When the MoF$_{6}$ adsorption complex on clean Ta(110) (coverage 0.81 per nm², intact) is calculated with rev-vdW-DF2 (remark: partly dissociated, with a bond stretched by over 18%; at best metastable, as a reacted form is lower in r2SCAN+rVV10), the shortest F_ads–Ta_surf bond distance is 2.08 angstrom.